Computed values

ThOHCl [R-3m], two-dimensional (2D) nanosheet, 1-layer | TM | calculated energy band gap 4.1 eV
indium gallium nitride InGa6N7 [R3], Vac_N^0 defect (site 3 of 3), 28-atom cell, chemical potentials of the pure elements | DFT (r2SCAN) | defect formation enthalpy ΔHf 4.2 eV
Hg6Zn3Cd3Se4Te8 [C2] | hybrid DFT (HSE06) | calculated energy band gap 0.6 eV
vanadium tin platinum selenide VSnPt2Se8 [C2/m] | rVV10 (remark: without LO-TO splitting) | highest phonon wavenumber at q = 0 (without LO–TO splitting) 214 cm-1
magnesium titanium oxide Mg6TiO8 [Fm-3m], Ti_i^0 defect, 30-site supercell | DFT (r2SCAN) (remark: doubtful) | total spin moment per cell 2 μ_B
francium silver indium chloride Fr2AgInCl6 [Fm-3m], O_Cl defect, substitution level 1/24 | hybrid DFT (HSE06) | total spin moment per cell 1 μ_B
calcium lanthanum silver selenide CaLaAgSe3 [Cmcm], Se_Ag^0 defect, 36-atom cell, chemical potentials of the pure elements | r²SCAN+D3(BJ)-ATM (remark: doubtful: it includes the strain energy of another functional's geometry) | defect formation enthalpy ΔHf 1.6 eV
lead cadmium zinc selenide PbCdZn6Se8 [P-42m] | hybrid DFT (HSE06) | calculated widest gap in the density of states around EF 1.022 eV | calculated HOMO-LUMO gap 1.022 eV
LaRu [P63/mmc], neutral Xe interstitial, 32-atom cell, from the pure elements | hybrid DFT (HSE06) (remark: doubtful: it includes the strain energy of another functional's geometry) | defect formation enthalpy ΔHf 6.4 eV
palladium thallium fluoride PdTl2F6 [P-3m1], (10-11) slab, t_film = 10.4 Å | hybrid DFT (HSE06) | calculated lowest direct bandgap 3.752 eV
intermetallic Pt2Cu3 [P4/mmm], Fe_Cu defect (site 2 of 4), with 16.7% iron | hybrid DFT (HSE06) | DOS near EF (about ±0.4 eV) 0.316 states/eV per atom | spin polarization P close to the Fermi level -15.05 % | total spin moment per cell 4.007 μ_B | maximum site-projected spin moment 3.563 μ_B
intermetallic RuNi2Cu2 (11-20) [R-3m], t_film = 6.4 Å | DFT (PBEsol) | surface energy 2.5 J m-2
Si7C3Ge4 [P1], Bi substituting for Si (site 6 of 7), 1 in 14 | DFT (r2SCAN) | substitutional energy 1.8 eV
Hf3ZrTiSe10 [Cm], sheet, 2 layers | rVV10 | calculated energy band gap 0.2 eV
BaGa2B2O7 [Cmcm], Vac_B^0 defect, 24-site supercell | SCAN+rVV10 (remark: doubtful: the run may have ended in a false, metastable or unconverged electronic or spin state) | maximum site-projected spin moment 0.862 μ_B
barium indium telluride Ba2InTe4 [P2_1/m], (001) slab, t_film = 9.3 Å | PET-OMat-S (machine-learned potential) | surface energy 0.2 J m-2
intermetallic Ru2CoAl3 [P4/nmm], Ru_Al^0 defect (8-fold site), 24-site supercell | hybrid DFT (HSE06) (remark: doubtful) | total spin moment per cell 4.959 μ_B
intermetallic Hf3RhCo2Al3, (10-10) surface slab, around 12 Å in thickness, indices relative to the ordered structure's axes, outermost Hf exchanged for Nb | DFT (PBEsol) | average distance from each atom to its closest neighbor 2.506 Å | out-of-plane distance between the outermost atoms 10.25 Å | first-neighbor distance from a substitutional site to the film's host atoms 2.394 Å
vacancy-ordered double perovskite rubidium hexabromotitanate(IV) | DFT (PBEsol) | polycrystalline longitudinal sound velocity 2.341 km s⁻¹ | speed of sound (shear waves, polycrystal) 1.285 km s⁻¹ | θD from elastic constants 135.4 K
Sn5Ge3O8 [Pmm2], Pb_Sn defect (site 4 of 5), substitution level 1/10 | hybrid DFT (HSE06) | calculated widest gap in the density of states around EF 0.757 eV | calculated HOMO-LUMO gap 0.757 eV
intermetallic FeCo4 (0001) [R-3m], t_film = 12.0 Å | optB88-vdW | DOS near EF (about ±0.2 eV) 1.083 states/eV per atom | spin polarization P close to the Fermi level -73.91 % | maximum site-projected spin moment 2.607 μ_B
Al4GeSiO10 [Amm2], S substituting for O (site 4 of 6), 1 in 30 | hybrid DFT (HSE06) | length of lattice vector a 9.839 Å | lattice constant b 3.388 Å | c-axis lattice parameter 9.663 Å | mean distance between the dopant and its 3 nearest neighbours 2.264 Å | per-atom volume change ΔV/V0 5.461 %
zirconium niobium aluminum carbide ZrNb3Al2C2 [P3m1], (11-20) slab, t_film = 6.3 Å | optB88-vdW (remark: doubtful: it includes the strain energy of another functional's geometry) | surface energy 2.6 J m-2
intermetallic TiNb2Mn3 (110) [P4/mmm], t_film = 8.5 Å | DFT (PBEsol) (remark: doubtful) | DOS near EF (about ±0.2 eV) 1.006 states/eV per atom